Computed values

[r2SCAN with semicore states] amorphous Ga2O3, Ga atom (bonded to 5 O at 1.85 to 2.12 Å), defect-free, quenched sample 1 (remark: such values missed their lab check; a learned potential made the glass): C_Q (e²qQ/h) of ⁷¹Ga = -24.0 MHz